With rev-vdW-DF2, we obtain for the surface reaction TiF* → Ti* + F* on the Si/Ti-terminated Ti5Si3(0001) surface (remark: this method missed its lab check) an E_a from the adsorbed reactant of 0.72 eV.

Calculations on a Zn atom (bonded to 4 O; 3.67 Å from the defect) at an O vacancy (charge 0; the missing O was bonded to 1 In, 2 Ga and 1 Zn; nearest metals Ga at 1.6 Å, In at 2.1 Å, Ga at 2.2 Å, Zn at 2.5 Å and Ga at 2.9 Å) in low-density a-InGaZnO4 (ρ = 4.75 g/cm³) with r2SCAN meta-GGA (remark: such values missed their lab check; a learned potential made the glass) yield a ⁶⁷Zn NQCC (C_Q) of 16.1 MHz and an EFG tensor asymmetry of 0.69.